DFT results

compound; symmetry; case; method; remark; result
BeZrC; P6₃/mmc; -; PBEsol; -; resistivity ρ at 300 K 7 μΩ·cm
Al₄Pt₃Si₄; Ibam; -; r2SCAN; -; "spin polarization P of the electric current (P < 0 for minority spin) 0.00 %; min. plasma freq. over all directions 2.04 eV; highest Drude plasma frequency along any direction 3.96 eV; product of bulk resistivity and electron mean free path 30.0 10⁻¹⁶ Ω m²; best-axis resistivity scaling figure of merit ρ0 × λ 20.7 10⁻¹⁶ Ω m²; highest ρλ among the transport axes 58.1 10⁻¹⁶ Ω m²"
Fe₂Ca₂N₃; C2/m; -; r2SCAN; -; "shear modulus μ 56 GPa; Young's modulus 144 GPa"
Fe₃MnGeSi₃; R3; -; r2SCAN; -; magnetization M 0.0 Bohr magnetons per atom
CuTa3O8; Pmma; -; r2SCANh; without LO-TO splitting; maximum zone-center phonon frequency (no LO-TO splitting) 943 cm-1
NbCoPb; F-43m; -; r2SCAN; -; B0 157 GPa
CuTiGe; Pnma; (112) face; r2SCAN+rVV10; -; E_surf 1.9 J/m2
Ti3O4F; Cmcm; (100) surface; PBEsol; -; work function 3.4 eV
AgInSnSe4; I-4; bands: hse06, direction: fastest, kelvin: 300, field: 100, length: 50; ensemble Monte Carlo (on r2SCAN's valleys corrected by HSE06); -; "electron v_avg from x = 0 to 50 nm under an applied field of 100 kV/cm 2.56 10⁷ cm/s; electron drift mobility in the field direction from Monte Carlo simulation 720 cm²/Vs"
YCa₂Sr₆O₉; P3̄m1; -; r2SCAN+rVV10; -; volume 16 Å3/atom
CmVO₄; I4₁/amd; -; r2SCAN+U; -; "ρ_calc 7.03 g/cm3; energy relative to competing phases -216 meV atom⁻¹"
Cd₃Mg₄Dy; R3̄m; -; r2SCAN; -; B0 49 GPa
Cu₃₀BaO₁₆; C222; temperature: 300; Boltzmann equation in r2SCAN+U; -; "mean relative phonon linewidth at 300 K (BTE, r2SCAN+U) 4.35 %; wave-like tunneling fraction of the lattice thermal conductivity at 300 K from the Boltzmann transport equation with r2SCAN+U 44.10 %"
VCs₂O₃; Cmcm; -; r2SCAN+U; -; magnetization M 0.0 Bohr magnetons per atom
AuIn3Te5; C222; -; r2SCAN+rVV10; -; B0 33 GPa
NiBa₂CsO₄; P4/mbm; -; r2SCAN+U; -; volume 20 Å3/atom
VTiZnLiN₄; Pc; -; r2SCAN; -; E_f -1.0 eV per atom
FeMnN₂; P4̄m2; (112) face; r2SCAN; -; work function 4.5 eV
AlCl₃; R3̄c; -; r2SCAN, without spin-orbit coupling, over all directions; -; CBM effective mass 0.70 mₑ
Ir₂MgS₄; Fd3̄m; temperature: 800; HSE06; -; κL along c at 800 K (HSE06, phonon BTE) 10.66 W/m-K
RaO; Fm-3m; temperature: 300; Boltzmann equation in r2SCAN; -; average relative linewidth ⟨Γ/ω⟩ at 300 K from the r2SCAN phonon Boltzmann equation 15.51 %
ordered In₀.₈₇₅Ga₀.₁₂₅P; F4̄3m; -; AMSET without the carriers' screening of phonons (r2SCAN's bands fitted to HSE06's, with spin-orbit coupling); -; "p-type carrier mobility at 300 K computed with AMSET 145 cm²/Vs; p-type PF_max (AMSET, 300 K) 21.0 μW/(cm K²); AMSET-predicted Seebeck coefficient α at nh = 10¹⁹ cm⁻³ and T = 300 K 301 μV K⁻¹; figure of merit zT at 300 K and optimal hole doping, using an assumed value of κl 0.36; hole mobility μh at 300 K along the second-highest-mobility axis (AMSET) 145 cm²/Vs; polar optical phonon scattering rate of holes in the pure crystal at 300 K 18.7 per ps"
Be2PtS3; P-4m2; temperature: 300; HSE06; -; κL along c at 300 K (HSE06, phonon BTE) 15.80 W/m-K
ScY₂C₂; P3̄m1; spin-orbit: if heavy; r2SCAN; -; "r2SCAN electron-phonon resistivity at 300 K in the lowest-resistivity direction, including any SOC correction 22.81 μΩ·cm; resistivity anisotropy ρ_max/ρ_min (r2SCAN, with any spin-orbit correction) 13.29; ρph(77 K) from Ziman's formula (r2SCAN, with any SOC correction) 3.76 μΩ·cm; phonon-limited TCR at 300 K (r2SCAN, including any SOC correction) 0.410 % per K; r2SCAN Drude scattering time τ of electrons at 300 K, including any SOC correction 32.0 fs; r2SCAN plasma frequency 2.15 eV"
PtMgLi₄S₄; C2/m; -; HSEsol; -; magnetization M 0.0 Bohr magnetons per atom
NaGa₃Se₂O₈F₆; R3̄m; -; r2SCAN; -; CBM effective mass 0.57 mₑ
Si3H4; P3; -; r2SCAN; -; "ρ_calc 1.46 g/cm3; energy relative to competing phases 69 meV atom⁻¹; crystal binding energy relative to isolated atoms 3.27 eV per atom"
Ni₂La₃C₂; I4̄m2; -; r2SCAN; -; volume 21 Å3/atom
alpha-WC; -; gap: HSE06, wavelength: 365, period: 100, width: 30, height: 150; an index that was given by hand; with an index that was given by hand; "WGP transmission T (λ = 365 nm) 58 %; film refractive index at 365 nm 4.00; optical constant k of the film at 365 nm 2.49"
MnSi₃P₅; P1; -; HSE06; -; calculated VBM–CBM gap 1.6 eV
layered NbLiO₂; -; -; MPB, on r2SCAN+rVV10 with the gap of HSE06; -; min. pitch of two adjacent waveguides operating at 633 nm 452 nm
CsRbGa₂TaO₉As; Pm; -; r2SCAN; -; E_f -2.2 eV per atom